{"formula": "Zr6RuTe2", "sg": "No. 157", "case": "substitutional phosphorus on the tellurium site, site fraction 1/6", "xc": "SOGGA", "DOS within ~0.4 eV of EF [states/eV per atom]": 0.808}
{"formula": "RbZnP", "sg": "No. 187", "case": "(11-20) face, 8.1 Å thick film", "xc": "r2SCAN", "electron affinity (EA) [eV]": 1.8}
{"formula": "Ag4AlInGa2S8", "sg": "C2/m", "xc": "SG4", "remark": "doubtful: it includes the strain energy of another functional's geometry", "energy relative to the composition-weighted average of Ag2InGaS4 and Ag2AlGaS4 in their P-3m1 forms [meV per atom]": 1.778}
{"formula": "ordered Sc0.4In0.4Ga0.2N", "sg": "No. 71", "case": "substitutional titanium on the scandium site, site fraction 1/6", "xc": "PBEsol", "remark": "doubtful: the moment doesn't fit the electron count, so bands are partly filled on this k-mesh", "total spin magnetic moment of the cell [μB]": 0.500, "largest local magnetic moment (spin contribution) [μB]": 0.180}
{"formula": "LaCu7O12", "sg": "No. 204", "case": "neutral antisite lanthanum on the copper sublattice (4-fold site), supercell of 40 atoms", "xc": "r2SCAN+D3(BJ)", "DOS within ~0.4 eV of EF [states/eV per atom]": 0.360}
{"formula": "Y2CuGa", "sg": "No. 123", "case": "(110) face, 12.1 Å thick film", "xc": "HSE06", "work function φ [eV]": 3.5}
{"formula": "ordered GaAs0.8Sb0.2", "sg": "No. 82", "case": "neutral native arsenic interstitial, 40-atom cell, chemical potentials of the pure elements", "xc": "HSE06", "remark": "doubtful: it includes the strain energy of another functional's geometry", "ΔEf [eV]": 3.5}
{"formula": "ScPdCuSn", "sg": "No. 216", "case": "(110) face, 9.1 Å thick film", "xc": "HSE06", "DOS within ~0.2 eV of EF [states/eV per atom]": 0.267}